Relaxed structures from a DFT study of randomly placed interstitial C atoms in CoSi2 (Fm-3m); 5.8 per 100 lattice sites, begun on the site that a DFT search chose

They can include metastable forms, forms that only their symmetry keeps from distorting, and reference structures, such as a clean host or a free molecule. Many lattices were held, and may come from another functional. Learned potentials proposed many of the starting structures, and made any amorphous part.

A periodic cell (12 C, 69 Co and 138 Si atoms), relaxed in PBEsol with the lattice free:
219
Lattice="5.3 -8.2742 8.0479 -10.6421 -8.2692 -2.6492 7.9949 -8.2418 -10.7291" pbc="T T T"
Si -1.216 -15.129 -12.008
Co 2.657 -13.691 -10.863
Co 5.396 -11.031 -10.794
Co 0.205 -16.5 -10.678
Co -2.65 -13.869 -10.712
Si 3.987 -12.348 -9.794
Si 3.991 -15.066 -9.452
Si 1.257 -12.393 -9.477
Si 1.336 -18.354 -9.389
Si -3.989 -15.217 -9.376
Si -1.298 -15.148 -9.366
Si 1.374 -14.796 -9.41
Si -1.396 -12.48 -9.362
Si 6.664 -12.345 -9.388
Si 3.907 -9.686 -9.415
Si 6.39 -9.633 -9.406
Si -1.291 -17.938 -9.326
C 1.447 -16.583 -9.332
C 8.177 -9.754 -9.244
Co -2.598 -16.527 -8.058
Co -5.308 -13.852 -8.062
Co 2.635 -11.101 -8.056
Co 0.011 -19.386 -7.967
Co 2.68 -16.461 -8.018
Co 0.028 -13.725 -8.035
Co 5.241 -13.686 -7.971
C 3.933 -12.396 -8.029
Co -2.747 -11.142 -8.011
Co 7.961 -11.051 -7.969
Co 5.269 -8.329 -8.035
Si 3.973 -20.687 -6.658
Si -1.274 -17.856 -6.736
Si 1.307 -17.927 -6.653
Si 3.914 -17.923 -6.695
Si -3.946 -15.171 -6.708
Si -1.302 -15.125 -6.715
Si -6.659 -12.596 -6.699
Si -3.988 -12.535 -6.683
Si -1.343 -12.457 -6.685
Si -1.387 -9.84 -6.671
Si 1.304 -9.797 -6.661
Si 3.98 -9.659 -6.681
Si 3.975 -6.914 -6.738
Si 1.315 -20.774 -6.65
Si 1.337 -15.058 -6.628
Si 3.9 -15.114 -6.609
Si 6.506 -15.062 -6.617
Si 1.303 -12.45 -6.602
Si 6.663 -12.355 -6.574
Si 9.25 -12.429 -6.635
Si -3.947 -9.753 -6.632
Si 6.62 -9.621 -6.63
Si 4.005 -12.394 -6.26
Si 9.061 -15.41 -6.111
Co 2.603 -8.298 -5.502
Co 2.577 -19.339 -5.358
Co 0.032 -16.445 -5.376
Co 5.171 -16.513 -5.343
Co -2.635 -13.823 -5.341
Co -5.284 -11.2 -5.338
Co -0.018 -11.125 -5.313
Co 5.31 -10.927 -5.252
Co -2.657 -8.309 -5.314
Co 7.884 -13.776 -5.185
Co 2.638 -13.739 -5.178
Si 1.525 -6.6 -4.596
Si 9.686 -18.093 -4.214
Si -1.409 -6.431 -4.198
Si 6.555 -20.666 -4.072
Si 6.216 -18.051 -4.145
Si 1.272 -17.917 -4.051
Si -9.167 -9.674 -4.073
Si 1.314 -9.653 -4.071
Si 4.026 -6.953 -4.116
Si 1.328 -4.075 -4.141
Si 1.372 -20.763 -3.991
Si 3.919 -20.749 -4.044
C -1.306 -19.272 -4.01
Si 3.796 -17.95 -4.018
Si -1.359 -17.491 -4.037
Si -3.976 -15.136 -3.997
Si 6.435 -15.072 -4.032
Si -1.289 -15.032 -3.96
Si -6.646 -12.528 -4.044
Si -3.955 -12.478 -3.974
Si -1.326 -12.511 -3.964
Si 9.336 -12.48 -3.982
Si -1.325 -9.984 -3.971
Si -3.984 -9.788 -4.004
Si -6.523 -9.71 -4.023
Si 3.93 -9.555 -4.007
Si 6.7 -9.572 -3.998
C -1.292 -8.191 -4.024
Si -3.983 -6.827 -4.017
C 7.969 -17.802 -3.877
Si 3.885 -15.214 -3.935
Si 12.063 -15.243 -3.942
Si 1.3 -15.147 -3.931
Si 1.31 -12.37 -3.902
Si 6.649 -12.258 -3.943
Si 3.919 -12.215 -3.868
Si 9.304 -15.177 -3.809
C 1.16 -6.93 -2.92
Co 2.573 -5.599 -2.753
Co -2.638 -5.366 -2.761
Co 5.166 -19.37 -2.708
Co -0.029 -19.334 -2.69
Co -5.311 -13.816 -2.673
Co 5.257 -13.624 -2.66
Co -7.823 -11.046 -2.718
Co 8.051 -10.928 -2.66
Co -5.223 -8.293 -2.718
Co 5.322 -8.203 -2.717
Co 2.542 -16.644 -2.636
Co 7.799 -16.503 -2.582
Co -2.637 -16.436 -2.607
Co 10.691 -13.898 -2.636
Co -2.652 -11.102 -2.607
Co 2.578 -10.87 -2.61
Co -0.064 -8.284 -2.637
Co 0.034 -13.75 -2.548
Co -10.54 -8.405 -2.53
Si 6.807 -14.699 -1.535
Si -8.759 -9.454 -1.516
Si -3.994 -4.123 -1.508
Si 1.283 -20.747 -1.355
Si -6.39 -9.745 -1.363
Si -6.582 -6.885 -1.416
Si 4.004 -6.869 -1.351
Si -3.97 -6.805 -1.434
Si -1.271 -4.086 -1.401
Si 3.82 -18.152 -1.333
Si 6.447 -18.233 -1.258
Si 1.233 -18.004 -1.278
Si -1.357 -17.912 -1.333
C 6.371 -16.417 -1.315
Si 9.314 -15.277 -1.291
Si 1.236 -15.23 -1.273
Si 11.981 -15.24 -1.304
Si -3.987 -15.121 -1.288
Si -1.342 -15.109 -1.279
C 4.044 -13.84 -1.31
Si 9.408 -12.778 -1.271
Si -3.978 -12.483 -1.322
Si -6.568 -12.414 -1.336
Si -1.336 -12.412 -1.261
Si 1.258 -12.267 -1.257
Si 6.653 -12.181 -1.316
Si 3.936 -12.019 -1.28
Si -3.907 -9.655 -1.308
Si -1.362 -9.65 -1.33
Si 3.981 -9.464 -1.344
Si 6.636 -9.483 -1.331
Si -1.371 -6.716 -1.342
Si 1.387 -4.09 -1.348
Si 3.737 -15.592 -1.184
Si 1.272 -9.602 -1.244
Si 1.289 -6.851 -1.15
Co -2.673 -8.122 -0.054
Co 7.947 -13.76 0.024
Co 2.674 -13.739 -0.028
Co -5.205 -11.106 0.043
Co 5.336 -10.855 -0.019
Co 2.659 -8.182 0.019
Co 0.009 -5.41 0.006
Co 5.165 -16.736 0.067
Co -0.009 -16.574 0.106
Co -2.664 -13.768 0.067
Co -0.077 -10.938 0.165
Si 6.554 -15.214 1.112
Si -1.089 -9.033 1.156
Si 1.375 -6.753 1.192
Si -1.288 -18.41 1.335
Si 3.961 -15.205 1.33
Si 6.63 -12.297 1.252
Si 3.966 -12.205 1.308
Si -3.932 -9.62 1.326
Si 6.684 -9.573 1.346
Si 4.017 -9.542 1.342
Si 4.055 -6.87 1.338
Si 1.399 -4.037 1.277
C -1.28 -16.652 1.426
Si -4.002 -15.158 1.389
Si 1.378 -15.115 1.389
Si -1.316 -14.887 1.403
Si -6.609 -12.572 1.411
Si -4.022 -12.491 1.428
Si -1.345 -12.522 1.4
Si 9.306 -12.469 1.367
Si 1.369 -12.392 1.362
Si 1.398 -9.509 1.36
Si -1.41 -6.625 1.35
C -1.431 -10.725 1.527
Co 5.259 -13.664 2.479
Co 7.981 -11.07 2.603
Co 2.702 -5.423 2.643
Co -2.589 -16.558 2.7
Co 0.028 -13.719 2.727
Co 2.634 -10.915 2.654
Co 5.348 -8.234 2.7
Co -5.314 -13.875 2.778
Co -2.715 -11.044 2.778
Co 0.031 -8.018 2.75
C 1.395 -6.625 2.988
Si 1.294 -12.276 3.991
Si 4.008 -12.22 3.962
Si 6.664 -9.659 3.958
Si 1.332 -9.626 3.985
Si 4.033 -9.608 4.011
Si -1.401 -9.502 3.991
Si 3.993 -6.919 4.043
Si -3.972 -15.258 4.071
Si -1.289 -15.134 4.07
Si -1.351 -12.415 4.095
Co 5.4 -11.021 5.326
Co -2.684 -13.834 5.354
Co -0.082 -10.897 5.377
Co 2.758 -8.312 5.435
Si 4.151 -9.683 6.7

A periodic cell (12 C, 69 Co and 138 Si atoms), relaxed in PBEsol with the lattice free:
219
Lattice="5.3013 -8.2713 8.048 -10.6477 -8.2701 -2.6512 7.9952 -8.2401 -10.7295" pbc="T T T"
Si -1.215 -15.137 -12.009
Co 2.656 -13.689 -10.862
Co 5.388 -11.025 -10.793
Co 0.207 -16.507 -10.678
Co -2.653 -13.874 -10.713
Si 3.994 -12.356 -9.788
Si 1.25 -12.399 -9.482
Si 1.317 -18.358 -9.405
Si -3.992 -15.219 -9.375
Si -1.299 -15.154 -9.366
Si 3.993 -15.058 -9.445
Si 1.373 -14.8 -9.41
Si -1.4 -12.485 -9.364
Si 3.907 -9.688 -9.4
Si 6.385 -9.632 -9.407
Si -1.296 -17.94 -9.32
C 1.455 -16.588 -9.333
C 8.169 -9.745 -9.242
Co -2.605 -16.53 -8.055
Co -5.314 -13.853 -8.06
Co 2.624 -11.102 -8.057
Co 0.009 -19.384 -7.963
Co 2.682 -16.454 -8.017
Co 0.025 -13.73 -8.036
Co 5.247 -13.672 -7.973
C 3.928 -12.388 -8.021
Co -2.749 -11.139 -8.019
Co 7.967 -11.046 -7.969
Co 5.271 -8.334 -8.028
Si 3.975 -20.68 -6.66
Si -1.283 -17.86 -6.73
Si 1.303 -17.921 -6.657
Si 3.913 -17.92 -6.7
Si -3.952 -15.17 -6.707
Si -1.308 -15.124 -6.716
Si -6.664 -12.596 -6.695
Si -3.99 -12.533 -6.688
Si -1.347 -12.453 -6.689
Si -1.384 -9.831 -6.685
Si 1.301 -9.785 -6.668
Si 3.98 -9.667 -6.676
Si 3.98 -6.918 -6.734
Si 1.315 -20.772 -6.648
Si 1.335 -15.058 -6.626
Si 3.905 -15.108 -6.613
Si 6.507 -15.055 -6.612
Si 1.301 -12.451 -6.603
Si 6.673 -12.354 -6.572
Si 9.255 -12.423 -6.63
Si -3.945 -9.754 -6.636
Si 6.62 -9.626 -6.624
Si 4.017 -12.407 -6.254
Si 9.071 -15.395 -6.116
Co 2.605 -8.299 -5.5
Co 2.575 -19.334 -5.362
Co 0.022 -16.446 -5.377
Co 5.17 -16.508 -5.345
Co -2.639 -13.819 -5.343
Co -5.285 -11.199 -5.34
Co -0.02 -11.119 -5.322
Co -2.659 -8.306 -5.329
Co 7.893 -13.772 -5.18
Co 2.637 -13.739 -5.178
Co 5.313 -10.936 -5.246
Si 1.531 -6.595 -4.598
Si 6.191 -18.067 -4.161
Si 9.669 -18.051 -4.177
Si -1.391 -6.426 -4.188
Si 3.915 -20.753 -4.05
Si 6.557 -20.666 -4.076
Si 1.261 -17.919 -4.055
Si -9.172 -9.673 -4.069
Si 1.312 -9.651 -4.075
Si 4.025 -6.952 -4.113
Si 1.329 -4.067 -4.142
Si 1.372 -20.757 -3.989
C -1.322 -19.278 -4.005
Si 3.783 -17.94 -4.022
Si -1.368 -17.496 -4.039
Si -3.983 -15.135 -4.002
Si 6.444 -15.07 -4.029
Si -1.297 -15.032 -3.962
Si -6.648 -12.525 -4.045
Si -3.958 -12.477 -3.973
Si -1.328 -12.508 -3.971
Si 9.341 -12.476 -3.974
Si -1.331 -9.983 -3.98
Si -3.985 -9.784 -4.01
Si -6.526 -9.71 -4.026
Si 3.934 -9.558 -4.006
Si 6.699 -9.576 -3.995
C -1.305 -8.189 -4.034
Si -3.976 -6.822 -4.023
C 7.933 -17.802 -3.896
Si 3.884 -15.216 -3.94
Si 12.07 -15.235 -3.942
Si 1.292 -15.141 -3.937
Si 1.307 -12.365 -3.908
Si 6.645 -12.273 -3.934
Si 3.916 -12.22 -3.861
Si 9.32 -15.171 -3.81
C 1.139 -6.923 -2.928
Co 2.567 -5.595 -2.754
Co -2.635 -5.361 -2.762
Co 5.155 -19.373 -2.714
Co -0.038 -19.334 -2.69
Co -5.317 -13.816 -2.674
Co 5.249 -13.636 -2.653
Co -7.826 -11.05 -2.717
Co 8.044 -10.934 -2.656
Co -5.217 -8.289 -2.724
Co 5.319 -8.202 -2.716
Co 2.528 -16.64 -2.644
Co 7.82 -16.503 -2.59
Co -2.644 -16.436 -2.612
Co 10.701 -13.895 -2.631
Co 0.029 -13.746 -2.552
Co -2.657 -11.098 -2.611
Co 2.575 -10.866 -2.612
Co -0.078 -8.285 -2.645
Co -10.545 -8.409 -2.531
Si 6.803 -14.71 -1.527
Si -8.767 -9.474 -1.503
Si -3.991 -4.114 -1.506
Si 1.28 -20.746 -1.355
Si -6.389 -9.744 -1.375
Si -6.582 -6.89 -1.416
Si 4 -6.863 -1.352
Si -3.971 -6.798 -1.436
Si -1.271 -4.076 -1.403
Si 1.389 -4.085 -1.35
Si 6.44 -18.243 -1.264
Si 3.812 -18.147 -1.344
Si 1.226 -18 -1.282
Si -1.362 -17.907 -1.337
C 6.377 -16.434 -1.342
Si 9.319 -15.279 -1.288
Si 1.229 -15.229 -1.275
Si 11.985 -15.241 -1.3
Si -3.993 -15.121 -1.291
Si -1.346 -15.11 -1.284
C 4.029 -13.833 -1.306
Si 9.417 -12.782 -1.263
Si -3.981 -12.482 -1.326
Si -6.573 -12.42 -1.332
Si -1.341 -12.408 -1.266
Si 1.251 -12.258 -1.262
Si 6.649 -12.188 -1.312
Si 3.928 -12.012 -1.274
Si -3.909 -9.651 -1.308
Si -1.37 -9.644 -1.333
Si 3.978 -9.46 -1.343
Si 6.632 -9.484 -1.331
Si -1.375 -6.712 -1.338
Si 3.737 -15.589 -1.204
Si 1.267 -9.594 -1.248
Si 1.285 -6.849 -1.158
Co -2.678 -8.116 -0.051
Co 7.952 -13.768 0.023
Co 2.662 -13.731 -0.03
Co -5.21 -11.107 0.039
Co 5.333 -10.855 -0.017
Co 2.655 -8.177 0.016
Co 0.01 -5.406 0
Co 5.167 -16.722 0.05
Co -0.018 -16.574 0.111
Co -2.665 -13.769 0.063
Co -0.082 -10.928 0.159
Si 6.553 -15.21 1.115
Si 6.636 -12.297 1.249
Si -1.097 -9.028 1.158
Si 1.375 -6.747 1.183
Si -1.262 -18.41 1.307
Si 3.962 -15.192 1.32
Si 3.961 -12.198 1.313
Si -3.939 -9.617 1.322
Si 6.683 -9.573 1.346
Si 4.014 -9.536 1.342
Si 4.053 -6.867 1.34
Si -1.407 -6.619 1.35
Si -1.327 -4.096 1.334
Si 1.402 -4.039 1.278
C -1.29 -16.654 1.437
Si -4.003 -15.157 1.386
Si 1.377 -15.109 1.384
Si -1.312 -14.887 1.397
Si -6.61 -12.574 1.412
Si -4.023 -12.489 1.424
Si -1.346 -12.521 1.393
Si 9.306 -12.473 1.369
Si 1.364 -12.378 1.36
Si 1.392 -9.498 1.364
C -1.435 -10.724 1.518
Co 5.262 -13.657 2.475
Co 7.987 -11.066 2.601
Co -2.595 -16.55 2.707
Co 0.029 -13.714 2.722
Co 2.63 -10.903 2.657
Co 5.349 -8.23 2.7
Co 2.7 -5.426 2.651
Co -5.311 -13.87 2.778
Co -2.715 -11.041 2.772
Co 0.022 -8.011 2.754
C 1.377 -6.62 2.976
Si 1.295 -12.272 3.992
Si 4.009 -12.209 3.962
Si 6.671 -9.651 3.958
Si 1.332 -9.618 3.998
Si 4.032 -9.599 4.014
Si -1.401 -9.501 3.988
Si -3.975 -15.255 4.073
Si -1.284 -15.131 4.067
Si -1.352 -12.415 4.09
Si 3.998 -6.917 4.05
Co 5.404 -11.01 5.326
Co -2.683 -13.836 5.353
Co -0.082 -10.895 5.375
Co 2.754 -8.303 5.441
Si 4.147 -9.678 6.698

A periodic cell (12 C, 69 Co and 138 Si atoms), relaxed in PBEsol with the lattice free:
219
Lattice="8.1814 8.0763 -5.3266 -10.8783 8.0349 -2.6799 0.0373 8.0759 13.3724" pbc="T T T"
Si -4.029 14.83 -6.745
Si -1.344 14.782 -6.708
Co -0.011 10.85 -5.322
Co -2.735 13.583 -5.348
Si 7.224 9.449 -4.059
C -1.324 10.655 -4.068
Si -6.731 12.129 -4.058
Si 4.038 6.748 -4.012
Si 1.158 9.342 -3.962
Si -4.123 9.383 -3.977
Si 3.651 9.412 -3.994
Si 3.985 12.1 -3.974
Si -4.069 12.168 -4.027
Si 1.331 12.17 -3.978
Si -1.404 12.447 -4.008
Si -4.109 14.838 -3.992
Si 1.387 14.828 -3.95
C 5.438 9.469 -3.947
Si -1.38 14.909 -3.948
Si -1.582 8.939 -3.73
Si -1.45 17.532 -3.558
Co -8.046 10.765 -2.787
Co 2.756 5.402 -2.67
Co 5.449 8.173 -2.674
Co 2.535 10.74 -2.657
Co -2.664 10.754 -2.718
Co -5.431 13.452 -2.691
Co -0.031 13.496 -2.652
Co -0.038 7.918 -2.591
Co -5.38 8.064 -2.569
Co -2.776 16.128 -2.538
Si -9.254 9.283 -1.763
Si 1.397 4.035 -1.378
Si 4.098 6.764 -1.356
Si -6.699 9.446 -1.369
Si -4.096 12.049 -1.383
Si -6.75 12.084 -1.37
C 5.484 12.055 -1.375
Si -4.101 3.997 -1.266
Si -1.334 3.977 -1.291
Si -4.053 6.692 -1.252
Si 1.393 6.678 -1.301
Si 1.273 9.342 -1.312
Si -4.011 9.412 -1.293
Si 3.957 9.407 -1.316
Si 6.842 9.405 -1.266
Si 3.696 12.043 -1.326
Si -1.389 12.09 -1.313
Si 1.19 12.089 -1.308
Si -1.461 14.703 -1.326
Si 1.38 14.653 -1.343
Si -4.14 14.751 -1.313
Si -4.176 17.512 -1.33
Si -1.376 6.637 -1.23
Si -6.789 6.73 -1.222
Si -1.372 9.321 -1.231
Si -1.456 17.377 -1.056
Co 5.437 10.804 -0.059
Co 0.052 5.335 0.018
Co -8.146 8.098 0.012
Co 2.709 8.067 0.001
C -9.407 9.422 0.005
Co -5.415 10.736 0.01
Co -0.054 10.709 0.003
Co -2.811 13.35 -0.002
Co -8.107 13.406 -0.015
Co 2.711 13.424 0.016
Co -0.01 15.899 0.002
Co -5.492 16.149 -0.032
Co -2.731 2.663 0.077
Co -5.452 5.389 0.054
Co -2.718 8.025 0.077
Co -2.767 18.839 0.08
Si 1.902 16.842 0.839
Si -1.391 14.604 1.2
Si -6.842 14.829 1.216
Si -1.211 4.014 1.332
Si 1.49 4.053 1.272
Si 1.387 6.708 1.338
Si 4.075 6.74 1.297
Si -6.728 9.406 1.322
Si 1.358 9.405 1.331
Si 4.055 9.448 1.295
Si -6.79 12.026 1.324
Si -1.397 12.02 1.331
Si 1.339 12.035 1.299
Si -4.192 14.704 1.262
Si 4.16 14.742 1.291
Si -4.278 17.52 1.29
C -2.361 17.562 1.314
Si -4.061 6.693 1.405
Si -1.33 6.678 1.378
Si -4.057 9.39 1.381
Si -1.367 9.379 1.385
Si -4.099 12.048 1.391
Si -9.329 12.14 1.406
Si 4.082 12.134 1.379
Si 6.865 12.162 1.373
Si 1.38 14.585 1.418
Si -1.314 20.208 1.376
Si -0.655 17.065 1.76
Co -2.815 16.116 2.448
Co 2.714 10.79 2.626
Co 0.165 2.684 2.687
Co -2.68 5.272 2.686
Co 0.038 8.05 2.663
Co -2.712 10.735 2.724
Co -0.001 13.333 2.65
Co -5.499 13.404 2.699
Co 5.487 13.484 2.656
Co 2.856 16.034 2.674
Co 0.189 19.019 2.712
Co -2.671 21.55 2.681
Co -5.396 8.031 2.755
Co -8.171 10.708 2.756
Si -1.545 14.516 3.585
Si -6.531 15.266 3.634
C -0.247 17.29 3.564
Si -7.203 9.049 3.737
Si -4.074 14.837 3.92
Si -4.123 17.638 3.92
Si -0.915 4.066 4.024
Si -1.253 6.729 4.024
Si 1.428 6.773 4.011
Si -1.248 9.395 4.03
Si 1.349 9.482 3.96
Si 4.053 9.533 3.959
Si -1.35 12.045 4.039
Si 1.379 12.092 4.021
Si 4.063 12.16 3.966
Si 6.818 12.234 4.037
C -6.891 13.553 3.973
Si 1.414 14.728 3.981
Si 6.78 14.809 4.045
Si 1.578 17.442 4.03
Si -4.039 20.23 4.034
Si -4.018 6.678 4.06
Si -3.807 9.376 4.079
Si -6.756 11.757 4.052
Si -9.554 12.021 4.068
Si -4.015 12.106 4.067
Si 4.124 14.758 4.06
Si -1.316 20.187 4.054
C -5.563 9.133 4.502
Si -1.842 17.053 4.46
C -1.622 15.326 5.178
Co -5.359 16.28 5.209
Co 2.728 8.23 5.276
Co 5.458 10.914 5.295
Co -8.172 13.429 5.289
Co 2.725 13.443 5.346
Co -2.723 13.563 5.322
Co 0.124 5.429 5.39
Co -2.586 8.011 5.365
Co 0.014 10.785 5.387
Co 5.402 16.148 5.414
Co 0.173 16.181 5.355
Co 2.767 18.847 5.401
Co -2.723 18.857 5.409
Co 0.066 21.548 5.418
Co -5.344 10.866 5.542
Si -6.98 15.108 6.131
Si 4.094 9.663 6.602
Si -6.556 17.639 6.616
Si -1.244 6.752 6.741
Si 1.387 6.87 6.669
Si -1.314 9.438 6.677
Si 1.44 9.511 6.659
Si -1.364 12.131 6.686
Si 1.395 12.129 6.687
Si 4.154 12.235 6.685
Si -3.994 12.251 6.749
Si -6.722 12.352 6.719
Si -9.501 14.722 6.655
Si 1.369 14.772 6.695
Si 4.03 14.822 6.707
Si 6.855 14.845 6.684
Si -4.102 14.884 6.671
Si -3.998 17.471 6.727
Si 1.363 17.545 6.727
Si 4.039 17.468 6.721
Si -4.028 20.266 6.691
Si -1.363 20.255 6.667
Si -3.86 9.349 6.769
C -6.756 10.442 6.784
Si 1.418 20.206 6.75
Si -1.32 14.814 6.914
Si -1.358 17.545 6.867
C -6.577 14.801 7.84
Co -2.726 10.805 8.039
Co 2.84 10.876 8.012
Co 0.015 13.409 8.03
Co 5.489 13.574 8.034
Co -7.937 16.104 8.005
Co 2.636 16.124 8.044
Co -5.307 18.866 8.023
Co 0.055 8.155 8.11
Co -5.352 13.508 8.13
Co -2.746 16.058 8.109
Si 1.863 9.396 9.277
Si -9.429 14.748 9.312
Si -4.14 9.412 9.353
Si -1.683 9.407 9.374
C 0.096 9.452 9.423
Si -4.043 12.117 9.419
Si -1.362 12.095 9.379
Si 1.455 12.159 9.358
Si 4.184 12.196 9.361
Si 1.365 14.748 9.387
Si -6.632 17.506 9.36
Si -6.717 12.163 9.484
Si -1.331 14.599 9.466
Si -3.989 14.769 9.516
Si -6.721 14.819 9.664
Co -10.756 16.137 10.557
Co 0.054 10.766 10.692
Co -2.688 13.374 10.81
Si 1.526 9.429 11.878
Si -1.356 9.406 12.01

A periodic cell (12 C, 69 Co and 138 Si atoms), relaxed in PBEsol with the lattice free:
219
Lattice="10.8274 -2.6961 8.0197 2.7197 13.5021 -0.0098 -5.4507 2.6928 13.4146" pbc="T T T"
C 0.045 1.285 1.284
Si 4.026 12.147 1.256
Si 1.822 1.465 1.437
Si 1.444 4.092 1.369
Si 1.352 6.708 1.411
Si 1.359 9.447 1.381
Co 0.006 2.602 2.599
Co 2.735 10.888 2.621
Co 2.793 -0.072 2.676
Co 2.733 5.381 2.81
Si 1.408 9.519 3.938
Si 1.413 1.249 4.015
Si 4.138 1.194 4.015
Si 4.067 3.616 4.007
Si 1.331 3.888 3.991
Si 6.825 6.798 4.025
Si 1.369 6.868 4.031
Si 4.125 7.147 4.046
Si 4.111 9.641 3.954
Si 1.376 12.195 3.963
Si 4.099 12.168 4.013
Si -1.401 1.336 4.061
C 4.013 5.379 4.14
Si 6.7 9.415 4.096
Si 6.746 12.105 4.126
Co 2.807 8.307 5.304
Co 0.096 10.835 5.285
Co 2.72 13.492 5.312
Co 5.425 -0.047 5.4
Co 2.726 2.52 5.369
Co 8.086 2.766 5.407
Co 0.052 5.351 5.352
Co 5.378 5.437 5.359
Co 8.174 8.099 5.389
Co 5.44 10.807 5.42
Si -0.863 9.173 6.315
Si 9.062 -1.308 6.627
C 1.375 5.41 6.629
Si 1.55 9.663 6.647
Si 1.341 1.19 6.718
Si -1.378 1.296 6.692
Si 4.084 1.286 6.744
Si 6.716 1.395 6.697
Si 1.337 3.635 6.666
Si 4.082 3.931 6.693
Si -1.428 4.024 6.706
Si 6.732 4.093 6.718
Si 9.471 4.054 6.747
Si -1.347 6.685 6.684
Si 6.801 6.746 6.712
Si 4.155 6.871 6.712
Si 1.635 7.156 6.674
Si 1.397 12.175 6.677
Si 4.078 12.157 6.696
Si 6.599 -1.359 6.803
Si 9.368 1.418 6.75
Si 9.491 6.707 6.777
Si 4.138 9.508 6.761
Si 6.76 9.456 6.768
Si 6.754 12.138 6.754
Si 9.438 9.42 7.077
Co 2.725 5.396 7.925
Co 0.211 8.17 7.948
Co 7.981 0.031 8.041
Co -0.07 2.644 8.033
Co -0.007 13.415 8.028
Co 2.717 -0.013 8.076
Co 10.813 2.643 8.097
Co 5.41 2.706 8.052
Co 8.111 5.39 8.072
Co 5.457 8.099 8.066
Co 10.831 8.081 8.127
Co 8.082 10.788 8.13
Co 2.775 10.859 8.075
Si -1.191 9.622 8.828
C -0.161 6.895 9.201
Si 1.325 1.317 9.327
Si -1.402 4.003 9.306
Si 1.362 3.987 9.329
Si 4.051 4.056 9.345
Si -1.448 12.069 9.307
Si 9.09 -1.256 9.441
Si -1.333 1.23 9.351
Si 4.068 1.351 9.375
Si 6.718 1.386 9.416
Si 9.386 1.376 9.383
Si 6.772 4.037 9.39
Si 9.464 4.042 9.406
Si 4.155 6.735 9.361
Si 6.785 6.735 9.399
Si 9.467 6.724 9.395
Si 1.66 6.787 9.371
Si 6.771 9.418 9.429
Si 1.499 9.498 9.366
Si 4.125 9.464 9.388
Si 12.146 9.478 9.366
Si 1.307 12.085 9.369
Si 4.13 12.129 9.361
Si 6.752 12.168 9.426
Si 9.335 12.173 9.422
Si 9.437 9.418 9.523
Si -1.845 6.503 9.595
Co 0.046 5.528 10.56
C -1.467 9.314 10.56
Co 2.711 13.407 10.649
Co -2.636 2.633 10.74
Co 2.696 2.688 10.665
Co 5.408 5.373 10.699
Co 10.837 5.389 10.718
Co 2.764 8.127 10.713
Co -0.129 10.652 10.665
Co 5.466 10.78 10.731
Co 10.774 10.812 10.717
Co 5.39 0.035 10.756
Co 8.116 2.698 10.754
Co -2.82 8.114 10.788
Co 8.096 8.059 10.76
Si 1.397 1.257 11.852
Si -1.161 4.085 11.912
Si 1.412 4.119 11.947
Si 9.517 6.769 11.95
Si 1.234 12.092 11.929
Si 4.063 12.062 11.902
Si 9.495 1.313 12.029
Si 4.044 1.37 12.042
Si 4.049 4.044 12.017
Si 4.077 6.751 12.023
Si 6.698 6.753 12.036
Si 1.364 9.42 12.049
Si 4.045 9.492 12.049
Si 6.825 12.128 12.042
Si 1.357 14.718 12
Si -1.395 14.751 12.037
Si 6.744 1.376 12.059
Si 9.474 4.036 12.07
Si -3.628 4.061 12.111
Si 6.753 4.058 12.066
Si -1.287 6.783 12.124
Si 1.394 6.802 12.065
Si 6.776 9.439 12.063
Si 9.482 9.432 12.062
Si -1.462 12.064 12.071
Si 9.461 12.165 12.058
Si -1.376 9.457 12.368
Co 0.092 2.699 13.166
Co 2.734 5.435 13.332
Co 2.618 10.86 13.281
Co -0.09 13.402 13.291
Co 8.106 0.005 13.389
Co 5.351 2.716 13.386
Co 8.092 5.444 13.41
Co -2.563 5.458 13.413
Co 5.344 8.136 13.353
Co 8.166 10.778 13.378
Co 5.536 13.446 13.42
Co 0.03 8.119 13.451
Co -2.785 10.75 13.493
C 1.094 0.961 13.685
Si 3.461 12.717 14.259
Si -1.039 4.297 14.549
Si 6.72 1.363 14.644
Si 6.746 9.462 14.632
Si 4.015 4.05 14.748
Si 6.634 4.105 14.699
Si 1.496 4.196 14.716
Si 1.388 6.787 14.749
Si 3.934 6.825 14.711
Si 6.429 6.763 14.716
Si 9.513 9.412 14.671
Si 1.361 9.492 14.732
Si 3.993 9.503 14.673
Si 1.193 12.021 14.656
Si 9.562 12.106 14.699
Si -1.436 12.151 14.73
Si 7.017 12.162 14.733
Si 4.053 1.386 14.781
Si -1.294 6.83 14.795
C 8.252 6.775 14.756
Si -1.372 9.467 14.847
C 5.121 12.146 14.758
C -0.906 2.536 14.948
Si 0.985 14.446 14.858
Si 0.816 1.852 15.249
Co 8.002 2.79 15.968
Co 7.978 8.11 15.988
Co 5.473 10.802 15.955
Co 0.092 5.413 16.087
Co 5.263 5.444 16.085
Co 2.677 8.172 16.088
Co -0.006 10.842 16.08
Co 5.47 -0.007 16.175
Co 2.639 2.726 16.154
Co 2.467 13.408 16.163
Si 3.98 12.072 16.923
Si 6.435 1.827 17.141
Si 3.88 1.313 17.403
Si 1.37 6.786 17.433
Si 6.61 6.821 17.43
Si 4.096 9.44 17.361
Si 6.697 9.431 17.394
Si 9.473 11.839 17.421
Si 6.792 12.074 17.419
C 6.87 0.148 17.513
Si 1.243 1.273 17.515
Si 1.313 4.056 17.511
Si 3.925 4.11 17.465
Si 6.545 4.247 17.468
Si 3.972 6.786 17.458
C 4.046 12.057 18.711
Co 5.321 13.385 18.728
Co 5.288 2.737 18.811
Co 5.349 8.123 18.805
Co 8.061 10.709 18.76
C 5.418 1.344 19.989
Si 6.727 12.047 20.126
Si 6.736 4.078 20.173
Si 6.637 6.761 20.185
Si 6.708 9.421 20.162
Co 5.368 0.043 21.323
